First-principles data

caustic soda, free-standing 2D crystal / HSE / electron affinity χ 1.28 eV